Calculated properties

CdS (space group P4₂/mnm, no. 136) by PBEsol → calculated band gap 1.2 eV; vs experiment: CdS (wurtzite, P63mc): band gap 2.5 eV (bulk)